Calculated properties

| crystal | space group | case | method | remark | result |
|---|---|---|---|---|---|
| BN | F-43m | Si on B's site next to a vacancy of N, charge +1, spin 1/2, about Cs symmetry, nucleus: B with 4 N at 1.56 to 1.57 Å, 2.49 Å from the atom with the most spin, mean of 2 alike | r2SCAN on HSE06 geometries | in a test radical the isotropic part was over 25% off the all-electron value | isotropic ¹¹B hyperfine coupling constant 9.44 MHz; ¹¹B anisotropic hyperfine constant b (A∥ = a + 2b) 1.41 MHz |
| 4H-SiC | - | B_C–Cl_C complex, 4H polytype, charge -1, spin 1/2, on the hexagonal site of C and the quasi-cubic site of C, about C1 symmetry, nucleus: B with 4 Si at 1.86 to 1.93 Å, part of the defect, 5.34 Å from the atom with the most spin | PBEsol on HSE06 geometries | - | isotropic ¹¹B hyperfine coupling constant -0.04 MHz; ¹¹B anisotropic hyperfine constant b (A∥ = a + 2b) 0.24 MHz; e²qQ/h for ¹¹B -0.38 MHz; ∫(ρ↑ − ρ↓) dV over the atom's Voronoi cell 0.002 electrons |
| AlN | - | B_Al–V_N complex, charge 0, spin 1/2, about Cs symmetry, nucleus: B with 3 N at 1.60 to 1.62 Å, part of the defect and with the most spin | HSE06 | in a test radical the isotropic part was over 25% off the all-electron value | isotropic ¹¹B hyperfine coupling constant 204 MHz; ¹¹B anisotropic hyperfine constant b (A∥ = a + 2b) 30.6 MHz |
| C | No. 227 | B_C–Ge_C complex, charge 0, spin 1/2, about C3v symmetry, nucleus: B with 3 C at 1.54 Å and 1 Ge at 1.86 Å, part of the defect and with the most spin | DD-PBE0 on HSE06 geometries | - | isotropic ¹¹B hyperfine coupling constant 31.1 MHz; ¹¹B anisotropic hyperfine constant b (A∥ = a + 2b) 25.3 MHz; e²qQ/h for ¹¹B 2.10 MHz; ∫(ρ↑ − ρ↓) dV over the atom's Voronoi cell 0.284 electrons |
| hafnon (HfSiO₄) | - | B_Si–P_Si complex, charge +1, spin 1/2, about Cs symmetry, nucleus: B with 4 O at 1.45 to 1.62 Å, part of the defect, 1.62 Å from the atom with the most spin | HSE06 | in a test radical the isotropic part was over 25% off the all-electron value | isotropic ¹¹B hyperfine coupling constant -13.8 MHz; ¹¹B anisotropic hyperfine constant b (A∥ = a + 2b) 2.92 MHz |
| MgO | - | B_Mg–N_O complex, charge -1, spin 1/2, about Cs symmetry, nucleus: B with 1 N at 1.42 Å, 1 O at 1.50 Å and 1 Mg at 2.38 Å, part of the defect and with the most spin | PBEsol on HSE06 geometries | this charge is never the stable one | isotropic ¹¹B hyperfine coupling constant 664 MHz; ¹¹B anisotropic hyperfine constant b (A∥ = a + 2b) 27.6 MHz; e²qQ/h for ¹¹B 3.04 MHz; ∫(ρ↑ − ρ↓) dV over the atom's Voronoi cell 0.571 electrons |